{"compound": "WAl5", "space_group": "P6322", "method": "r2SCAN meta-GGA", "resistivity at 300 K [μΩ cm]": 10.8}
{"compound": "titanium niobium hydride TiNbH4", "space_group": "P4/mmm, tetragonal", "method": "r2SCAN meta-GGA", "resistivity at 300 K [μΩ cm]": 22.9}
{"compound": "intermetallic ThMgSn", "space_group": "I4/mmm, tetragonal", "method": "GGA-PBEsol", "resistivity at 300 K [μΩ cm]": 23.2}
{"compound": "fluorite-type ScH2", "space_group": "Fm-3m", "method": "r2SCAN meta-GGA", "resistivity at 300 K [μΩ cm]": 14.8}
{"compound": "palladium thallium arsenide Pd5TlAs", "space_group": "P4/mmm, tetragonal", "method": "GGA-PBEsol", "resistivity at 300 K [μΩ cm]": 12.8}
{"compound": "lanthanum nickel phosphide LaNiP", "space_group": "P6_3/mmc, hexagonal", "method": "GGA-PBEsol", "resistivity at 300 K [μΩ cm]": 34.3}
{"compound": "MgZr2ON2", "space_group": "I4/mmm", "method": "GGA-PBEsol", "resistivity at 300 K [μΩ cm]": 17.0}
{"compound": "intermetallic Pt3CdIn2", "space_group": "P6/mmm, hexagonal", "method": "GGA-PBEsol", "resistivity at 300 K [μΩ cm]": 9.8}
{"compound": "Pd3HgPbS2", "space_group": "R-3m", "method": "GGA-PBEsol", "resistivity at 300 K [μΩ cm]": 37.1}
{"compound": "intermetallic LaYCd2In2", "space_group": "P3m1, trigonal", "method": "GGA-PBEsol", "resistivity at 300 K [μΩ cm]": 27.6}
{"compound": "ordered PtCd0.5Zn0.5", "space_group": "P4/mmm, tetragonal", "method": "GGA-PBEsol", "resistivity at 300 K [μΩ cm]": 4.7}
{"compound": "intermetallic Na2Tl", "space_group": "Cmcm, orthorhombic", "method": "GGA-PBEsol", "resistivity at 300 K [μΩ cm]": 35.0}
{"compound": "ordered Ba0.5Sr0.5Pt", "space_group": "Pmma, orthorhombic", "method": "GGA-PBEsol", "resistivity at 300 K [μΩ cm]": 33.6}
{"compound": "intermetallic Li3PdTl2", "space_group": "P4/mmm, tetragonal", "method": "GGA-PBEsol", "resistivity at 300 K [μΩ cm]": 11.8}
{"compound": "ZrNiSiH", "space_group": "P-6m2, hexagonal", "method": "GGA-PBEsol", "resistivity at 300 K [μΩ cm]": 34.0}
{"compound": "palladium indium arsenide Pd5InAs", "space_group": "P4/mmm, tetragonal", "method": "r2SCAN meta-GGA", "resistivity at 300 K [μΩ cm]": 12.9}